Computed values

hydroxylated α-cristobalite SiO$_{2}$(101) (single silanols, 4.9 OH/nm²), C atom (in C8H11O2Si; bonded to 2 C and Si) of the adsorbed product of the step O-H* + SiPh(OMe)3 → O-SiPh(OMe)2* + MeOH, at a coverage of 0.61/nm²
functional: PBEsol ΔSCF on r2SCAN+rVV10 geometries
remark: its lab check passed, but had no case like this; the product may have lower forms
C 1s BE (vs. E$_{vac}$ of the adsorbate-free surface, one-point calibration to experiment): 290.03 eV

bare Si(100), with buckled dimers (p(2×2)), C atom (in C4H10AlO; bonded to H, O and 2 C) of reacted AlMe2(OiPr) (split into C4H10AlO (on Si) and CH3 (on Si)), coverage 0.85 per nm²
functional: r2SCAN ΔSCF on r2SCAN+rVV10 geometries
remark: its lab check passed, but had no case like this; other products may be lower; less sure, as electrons probably drifted into a level that the hole pulls down
C 1s BE (vs. E$_{vac}$ of the adsorbate-free surface, one-point calibration to experiment): 292.24 eV

pristine monoclinic HfO$_{2}$(001), C atom (in CH3; bonded to 3 H, and to Hf of the surface) of reacted AlMe3 (split into C2H6Al (on Hf and O) and CH3 (on Hf)), at a coverage of 0.95/nm²
functional: PBEsol ΔSCF on r2SCAN+rVV10 geometries
remark: its lab check passed, but had no case like this; the surface is metastable, as it has a lower form; other products may be lower
C 1s BE (vs. E$_{vac}$ of the adsorbate-free surface, one-point calibration to experiment): 288.33 eV

clean AlN(10$\bar{1}$0), C atom (bonded to 2 C and N) of intact adsorbed aniline, at a coverage of 1.08/nm²
functional: r2SCAN ΔSCF on r2SCAN+rVV10 geometries
remark: its lab check passed, but had no case like this; less sure, as electrons probably drifted into a level that the hole pulls down
C 1s BE (vs. E$_{vac}$ of the adsorbate-free surface, one-point calibration to experiment): 291.56 eV

adsorbate-free Mo(110), C atom (bonded to 2 H, C and Ru, and to 3 Mo of the surface) of intact adsorbed (2,4-dimethylpentadienyl)(ethylcyclopentadienyl)ruthenium, at a coverage of 0.89/nm²
functional: PBEsol ΔSCF on r2SCAN+rVV10 geometries
remark: its lab check passed, but had no case like this; partly dissociated, with a bond stretched by over 18%
C 1s core-level binding energy relative to E$_{F}$ (calibrated against one experimental peak): 285.07 eV

(0001)-oriented β-Si$_{3}$N$_{4}$ with surface concentrations of 6.0 × 10¹⁴ NH$_{2}$/cm² and 6.0 × 10¹⁴ NH/cm², C atom (in C7H9Ru; bonded to H, 2 C and Ru; one of 4 alike) of the adsorbed product of the step N-H* + Ru(EtCp)2 → N-Ru(EtCp)* + EtCpH, at a coverage of 0.67/nm²
functional: PBEsol ΔSCF on r2SCAN+rVV10 geometries
remark: its lab check passed, but had no case like this; the product may have lower forms
C 1s BE (vs. E$_{vac}$ of the adsorbate-free surface, one-point calibration to experiment): 288.68 eV

bare α-Al2O3(0001), C atom (bonded to 3 H and N; one of 2 alike) of intact adsorbed SiMe3(NMe2), coverage 0.73 per nm²
functional: HSE06 ΔSCF on r2SCAN+rVV10 geometries
remark: its lab check passed, but had no case like this
C 1s BE (vs. E$_{vac}$ of the adsorbate-free surface, one-point calibration to experiment): 291.08 eV

gaseous methoxo(methyl)bis(methylcyclopentadienyl)zirconium (Zr(MeCp)2Me(OMe)), C atom (bonded to H, 2 C and Zr; C-C 1.41 to 1.42 Å, C-Zr 2.56 Å; one of 4 alike), isolated molecule
functional: r2SCAN ΔSCF on r2SCAN+rVV10 geometries
remark: its lab check passed, but lacked some of these elements
C 1s BE (vs. E$_{vac}$, one-point calibration to experiment): 289.75 eV
shift in C 1s core ionisation energy relative to carbon attached to 4 H in CH$_{4}$ gas: -1.09 eV
initial-state part of BE(C 1s) − BE(1s of C bonded to 4 H in CH$_{4}$ gas): 0.64 eV
electronic relaxation part of the carbon 1s XPS shift, referenced to C attached to 4 H in CH$_{4}$ vapour: -1.73 eV

Ru(0001) surface with a 1/4 ML p(2×2) oxygen adlayer in hcp hollow sites, C atom (in C14H17Ru; bonded to 2 H and C, and to 2 Ru of the surface) of the adsorbed product of the step Ru(EtCp)2 → C14H17Ru* + H* (Ru(EtCp)2 dissociates at a C-H bond of an ethyl's CH3), at a coverage of 0.99/nm²
functional: PBEsol ΔSCF on r2SCAN+rVV10 geometries
remark: its lab check passed, but had no case like this; the product may have lower forms
C 1s core-level binding energy relative to E$_{F}$ (calibrated against one experimental peak): 283.67 eV

adsorbate-free Al(111), C atom (in C2H5; bonded to 2 H and C, and to Al of the surface) of reacted ZnEt2 (split into C2H5Zn (on Al) and C2H5 (on Al)), at a coverage of 0.91/nm²
functional: r2SCAN ΔSCF on r2SCAN+rVV10 geometries
remark: its lab check passed, but had no case like this; other products may be lower
C 1s core-level binding energy relative to E$_{F}$ (calibrated against one experimental peak): 283.11 eV

adsorbate-free Ir(111), C atom (in C14H17Ru; bonded to H, 2 C and Ru, and to Ir of the surface) of the adsorbed product of the step Ru(EtCp)2 → C14H17Ru* + H* (Ru(EtCp)2 dissociates at a C-H bond of an ethyl's CH3), at a coverage of 0.98/nm²
functional: RPBE ΔSCF on r2SCAN+rVV10 geometries
remark: its lab check passed, but had no case like this; the product may have lower forms
C 1s core-level binding energy relative to E$_{F}$ (calibrated against one experimental peak): 284.55 eV

clean C54-TiSi$_{2}$(001), C atom (in CO; bonded to O, and to Ti of the surface) of reacted CoCp(CO)2 (split into C5H5Co (on Si and Ti), CO (on Ti) and CO (on Si and Ti)), at a coverage of 0.64/nm²
functional: r2SCAN ΔSCF on r2SCAN+rVV10 geometries
remark: its lab check passed, but had no case like this; the thin slab distorts; the surface is metastable, as it has a lower form; other products may be lower
C 1s core-level binding energy relative to E$_{F}$ (calibrated against one experimental peak): 285.37 eV

clean (010)-oriented NiSi surface (Pnma convention, b shorter than a and c), C atom (in CH3; bonded to 3 H, and to Si of the surface; one of 2 alike) of reacted InMe3 (split into CH3In (on Ni and Si) and 2 × CH3 (on Si)), at a coverage of 0.89/nm²
functional: PBEsol ΔSCF on r2SCAN+rVV10 geometries
remark: its lab check passed, but had no case like this; the thin slab distorts; the surface is metastable, as it has a lower form; other products may be lower
C 1s core-level binding energy relative to E$_{F}$ (calibrated against one experimental peak): 283.64 eV

bare TiN(100), C atom (bonded to O and 2 C) of intact adsorbed hexafluoroacetylacetone (enol), coverage 0.86 per nm²
functional: RPBE ΔSCF on r2SCAN+rVV10 geometries
remark: its lab check passed, but had no case like this; at best metastable, as a reacted form is lower
C 1s core-level binding energy relative to E$_{F}$ (calibrated against one experimental peak): 286.16 eV

amorphous InGaZnO$_{4}$ with 6.9 OH groups/nm², C atom (in C6H18HfN3; bonded to 3 H and N; C-N 1.45 Å; one of 5 alike) of the adsorbed product of the step O-H* + Hf(NMe2)4 → O-Hf(NMe2)3* + HNMe2, at a coverage of 0.86/nm²
functional: HSE06 ΔSCF on r2SCAN+rVV10 geometries
remark: its lab check passed, but had no case like this; one small patch, and a learned potential made the glass; the surface is metastable, as it has a lower form; the product may have lower forms
C 1s BE (vs. E$_{vac}$ of the adsorbate-free surface, one-point calibration to experiment): 290.06 eV

gaseous 3-hexyne, C atom (bonded to 3 H and C; one of 2 alike), isolated molecule
functional: r2SCAN ΔSCF on r2SCAN+rVV10 geometries
C 1s BE (vs. E$_{vac}$, one-point calibration to experiment): 290.58 eV
shift in C 1s core ionisation energy relative to carbon attached to 4 H in CH$_{4}$ gas: -0.26 eV
initial-state part of BE(C 1s) − BE(1s of C bonded to 4 H in CH$_{4}$ gas): 0.40 eV
electronic relaxation part of the carbon 1s XPS shift, referenced to C attached to 4 H in CH$_{4}$ vapour: -0.66 eV

bare RuAl(110), C atom (bonded to 3 H and C; one of 3 alike) of intact adsorbed (2,4-dimethylpentadienyl)(ethylcyclopentadienyl)ruthenium, coverage 1.00 per nm²
functional: r2SCAN ΔSCF on r2SCAN+rVV10 geometries
remark: its lab check passed, but had no case like this; partly dissociated, with a bond stretched by over 18%
C 1s core-level binding energy relative to E$_{F}$ (calibrated against one experimental peak): 284.93 eV

adsorbate-free W(110), C atom (bonded to H, 2 C and Ru; C-C 1.41 to 1.43 Å, C-Ru 2.32 Å; one of 2 alike) of intact adsorbed Ru(EtCp)2, at a coverage of 0.88/nm²
functional: r2SCAN ΔSCF on r2SCAN+rVV10 geometries
remark: its lab check passed, but had no case like this; partly dissociated, with a bond stretched by over 18%
C 1s core-level binding energy relative to E$_{F}$ (calibrated against one experimental peak): 284.58 eV

clean NiAl(110), C atom (in C4F4; bonded to 2 C, and to Ni and Al of the surface) of reacted hexafluorobutadiene (split into 2 × F (on Al) and C4F4 (on Al and Ni)), at a coverage of 1.08/nm²
functional: RPBE ΔSCF on r2SCAN+rVV10 geometries
remark: its lab check passed, but had no case like this; other products may be lower
C 1s core-level binding energy relative to E$_{F}$ (calibrated against one experimental peak): 284.15 eV